Calculated properties

DFT-r2SCAN predicts that PdPt2Sn4 in R-3m has a TCR at 300 K of 0.34 % per K, a volume resistivity at 77 K of 2.4 μΩ·cm, a 300 K resistivity of a 8 nm line along the most conductive of the three axes of 21 μΩ·cm, a current-weighted carrier mean free path ℓ (300 K) of 12 nm, a τ_Drude (300 K) of 11 fs and an electronic part of the thermal conductivity at 300 K derived from the electrical resistivity via the W–F law of 63 W/(m K).